## 1L-WTe2/1L-GaGeTe
HSE06 with r²SCAN's spin-orbit shift results
calculated Eg(GaGeTe): 1.58 eV
calculated Eg(WTe2): 1.14 eV

## cubic SrZrO3(100) on a tetragonal Bi2OS2(001) substrate
r²SCAN+rVV10 results
interfacial work of separation: 1.00 J m-2
minimum distance across the interface d_min: 2.84 Å
interface dipole potential step ΔV: -0.269 eV

## cubic TaIr3(100) on a hexagonal NiSb(10-10) substrate
r²SCAN+rVV10 results
interfacial work of separation: 3.11 J m-2
minimum distance across the interface d_min: 2.45 Å
ΔΦ (TaIr3 relative to NiSb): 0.383 eV

## face-centered cubic Ag(110) on a hexagonal La10Si8O3(10-10) substrate
r²SCAN+rVV10 results
interfacial work of separation: 1.81 J m-2
minimum distance across the interface d_min: 2.55 Å
ΔΦ (Ag relative to La10Si8O3): 1.25 eV